With r2SCAN+rVV10, we obtain for a short-circuited Al(111)/wurtzite AlN(0001)/Al(111) capacitor (8 cation planes thick, fcc Al strained to fit the film, abrupt single-domain model, polarized from bottom to top, with one N vacancy in the outermost layer at the top interface, one per 58 Å², neutral cell) (remark: not checked against measurements; an electrode reconstructed) a relaxed d$_{min}$(vac–Al) of 1.88 Å.